DFT results

Crystal & Space group & Case & Theory & Remark & Result & measured \\
\hline
tetragonal CoRu3AgCd3 & P4mm, tetragonal & - & PET-OMat-S (machine-learned potential) & - & Hill-averaged shear modulus G_H 45.05 GPa; E_Hill 117.9 GPa; stiffness matrix element C11 149.1 GPa; stiffness matrix element C12 82.78 GPa; stiffness matrix element C13 81.35 GPa; stiffness matrix element C33 138.7 GPa & - \\
Zr4NbN5 & R-3m & - & MACE-MPA-0 (machine-learned potential) & - & Hill-averaged shear modulus G_H 114.6 GPa; E_Hill 299.6 GPa; stiffness matrix element C11 401.6 GPa; stiffness matrix element C12 172.0 GPa; stiffness matrix element C13 201.3 GPa; stiffness matrix element C33 385.8 GPa & - \\
polar orthorhombic ZrO2 & - & - & PET-OMat-S (machine-learned potential) & - & Hill-averaged shear modulus G_H 96.95 GPa; E_Hill 248.6 GPa; Hill-averaged Poisson ratio 0.282; longitudinal wave velocity of the polycrystalline aggregate 7.371 km/s; polycrystalline shear wave velocity 4.060 km/s; Debye temperature from elastic constants 595.2 K & ZrO2 (monoclinic, P21/c): shear modulus = 96.3 GPa (polycrystal, 298 K); ZrO2 (phase not stated): Young's modulus = 210 GPa (approximate), Poisson's ratio = 0.31 (ceramic, sintered), longitudinal speed of sound = 7020 m/s (ceramic, sample density 5.70 g/cm3), transverse speed of sound = 3.66 km/s (ceramic, sample density 5.70 g/cm3) \\
MnH2O2 & P-3m1 & on the lattice of MgH2O2 & rev-vdW-DF2 & - & Hill-averaged shear modulus G_H 34.69 GPa; E_Hill 91.32 GPa; stiffness matrix element C11 162.6 GPa; stiffness matrix element C12 83.95 GPa; stiffness matrix element C13 46.49 GPa; stiffness matrix element C33 102.1 GPa & - \\
rhombohedral Pd3GaBiS2 & R-3m, rhombohedral & - & SevenNet-l3i5 (machine-learned potential) & - & Hill-averaged shear modulus G_H 16.85 GPa; E_Hill 45.19 GPa; stiffness matrix element C11 70.46 GPa; stiffness matrix element C12 40.90 GPa; stiffness matrix element C13 38.43 GPa; stiffness matrix element C33 54.71 GPa & - \\
fluorite-type CoSi2 & Fm-3m, cubic & - & GFN1-xTB (tight binding) & - & Hill-averaged shear modulus G_H 43.21 GPa; E_Hill 119.7 GPa; stiffness matrix element C11 216.6 GPa; stiffness matrix element C12 152.0 GPa; stiffness matrix element C44 52.50 GPa; Hill-averaged Poisson ratio 0.385 & Young's modulus = 160 GPa, C11 = 225 GPa (single crystal, 298 K, ultrasonic), C12 = 138 GPa (single crystal, 298 K, ultrasonic), C44 = 84 GPa (single crystal, 298 K, ultrasonic) \\
cubic La3Al & Pm-3m, cubic & in the unit cell of La3In & MACE-MPA-0 (machine-learned potential) & - & Hill-averaged shear modulus G_H 20.56 GPa; E_Hill 50.40 GPa; stiffness matrix element C11 53.02 GPa; stiffness matrix element C12 19.45 GPa; stiffness matrix element C44 23.54 GPa; Hill-averaged Poisson ratio 0.226 & - \\
In2SiF6 & Fm-3m & - & PBEsol & - & Hill-averaged shear modulus G_H 4.02 GPa; E_Hill 11.42 GPa; stiffness matrix element C11 31.09 GPa; stiffness matrix element C12 19.99 GPa; stiffness matrix element C44 3.24 GPa & - \\
cubic CaRuO3 & Pm-3m, cubic & - & PET-OMat-S (machine-learned potential) & - & Hill-averaged shear modulus G_H 47.74 GPa; E_Hill 130.4 GPa; stiffness matrix element C11 251.2 GPa; stiffness matrix element C12 118.2 GPa; stiffness matrix element C44 38.15 GPa & - \\
rhombohedral Li4AgInGe2 & R-3m, rhombohedral & - & PET-OMat-S (machine-learned potential) & - & Hill-averaged shear modulus G_H 12.82 GPa; E_Hill 34.96 GPa; stiffness matrix element C11 81.95 GPa; stiffness matrix element C12 29.31 GPa; stiffness matrix element C13 17.60 GPa; stiffness matrix element C33 90.27 GPa & - \\
trigonal MgCdZnTe3 & P3m1, trigonal & - & MACE-MPA-0+D3(BJ) (machine-learned potential) & - & Hill-averaged shear modulus G_H 13.49 GPa; E_Hill 36.75 GPa; stiffness matrix element C11 66.54 GPa; stiffness matrix element C12 34.22 GPa; stiffness matrix element C13 30.48 GPa; stiffness matrix element C33 76.41 GPa & - \\
cubic Ti3CoSi8 & Pm-3m, cubic & - & PET-OMat-S (machine-learned potential) & - & Hill-averaged shear modulus G_H 36.15 GPa; E_Hill 97.26 GPa; stiffness matrix element C11 140.2 GPa; stiffness matrix element C12 86.78 GPa; stiffness matrix element C44 44.26 GPa & - \\
trigonal MnFe2Pt & P3m1, trigonal & - & SevenNet-0 (machine-learned potential) & - & Hill-averaged shear modulus G_H 51.46 GPa; E_Hill 138.3 GPa; stiffness matrix element C11 235.2 GPa; stiffness matrix element C12 135.1 GPa; stiffness matrix element C13 67.51 GPa; stiffness matrix element C33 322.1 GPa & - \\
orthorhombic AgCo2Sn & Pmm2, orthorhombic & - & MACE-MPA-0 (machine-learned potential) & - & Hill-averaged shear modulus G_H 32.64 GPa; E_Hill 88.10 GPa; Hill-averaged Poisson ratio 0.350; longitudinal wave velocity of the polycrystalline aggregate 3.855 km/s; polycrystalline shear wave velocity 1.853 km/s; Debye temperature from elastic constants 251.3 K & - \\
trigonal SrCa2F6 & P-3m1, trigonal & - & PET-MAD-S 1.6 (machine-learned potential) & - & Hill-averaged shear modulus G_H 39.05 GPa; E_Hill 100.8 GPa; stiffness matrix element C11 128.7 GPa; stiffness matrix element C12 54.35 GPa; stiffness matrix element C13 56.64 GPa; stiffness matrix element C33 131.0 GPa & - \\
monoclinic BaSrPd4Bi4 & C2/m, monoclinic & - & PET-OMAD-S (machine-learned potential) & - & Hill-averaged shear modulus G_H 19.09 GPa; E_Hill 51.86 GPa & - \\
monoclinic PdNiSi2 & P21/m, monoclinic & - & SevenNet-l3i5 (machine-learned potential) & - & Hill-averaged shear modulus G_H 33.77 GPa; E_Hill 94.50 GPa & - \\
tetragonal ZrSiSe & P4/nmm, tetragonal & - & MACE-MPA-0 (machine-learned potential) & - & Hill-averaged shear modulus G_H 81.03 GPa; E_Hill 189.4 GPa; stiffness matrix element C11 247.1 GPa; stiffness matrix element C12 71.22 GPa; stiffness matrix element C13 47.85 GPa; stiffness matrix element C33 107.2 GPa & - \\
monoclinic Pt2Ni3Cu5 & C2/m, monoclinic & - & PET-OMat-S (machine-learned potential) & - & Hill-averaged shear modulus G_H 71.08 GPa; E_Hill 188.9 GPa; Hill-averaged Poisson ratio 0.329; longitudinal wave velocity of the polycrystalline aggregate 4.828 km/s; polycrystalline shear wave velocity 2.439 km/s; Debye temperature from elastic constants 352.8 K & - \\
Au4Al5In3 & P-42m & - & PET-OMat-S (machine-learned potential) & - & Hill-averaged shear modulus G_H 24.17 GPa; E_Hill 65.95 GPa; stiffness matrix element C11 107.8 GPa; stiffness matrix element C12 70.90 GPa; stiffness matrix element C13 66.95 GPa; stiffness matrix element C33 105.0 GPa & - \\
monoclinic MgAl4HfN6 & Cm, monoclinic & - & PET-OMAD-S (machine-learned potential) & - & Hill-averaged shear modulus G_H 86.44 GPa; E_Hill 222.2 GPa; Hill-averaged Poisson ratio 0.285; longitudinal wave velocity of the polycrystalline aggregate 7.761 km/s; polycrystalline shear wave velocity 4.254 km/s; Debye temperature from elastic constants 626.7 K & - \\
orthorhombic Si5CGe4 & Imm2, orthorhombic & - & MACE-MPA-0 (machine-learned potential) & - & Hill-averaged shear modulus G_H 35.01 GPa; E_Hill 90.15 GPa; Hill-averaged Poisson ratio 0.287; empirically estimated Vickers hardness 5.286 GPa; longitudinal wave velocity of the polycrystalline aggregate 5.537 km/s; polycrystalline shear wave velocity 3.024 km/s & - \\
hexagonal WZrS4 & P-6m2, hexagonal & - & GFN1-xTB (tight binding) & doubtful: it relaxed to a cell whose proportions differ from the given one's by over 8% & Hill-averaged shear modulus G_H 24.34 GPa; E_Hill 64.09 GPa; stiffness matrix element C11 148.7 GPa; stiffness matrix element C12 57.84 GPa; stiffness matrix element C13 18.47 GPa & - \\
ScCdInO4 & R3m & - & SevenNet-l3i5+D3(BJ) (machine-learned potential) & - & Hill-averaged shear modulus G_H 35.41 GPa; E_Hill 97.84 GPa; stiffness matrix element C11 198.3 GPa; stiffness matrix element C12 127.0 GPa; stiffness matrix element C13 91.74 GPa; stiffness matrix element C33 221.6 GPa & - \\